regular C-C bond with an added F atom near the SiO2/polar-face 4H-SiC interface (model 4), 1.1 Å inside 4H-SiC from interface 1, SiO2/4H-SiC on the (0001) Si face / DFT-HSE06 (remark: one site in one model; the passivant doesn't stay bonded at the defect; the defect moves or rebonds away from this site; not checked against measurements) / E_bind(F) w.r.t. F_i 7.2 Å into 4H-SiC, positive if bound, EF at VBM(4H-SiC) 3.20 eV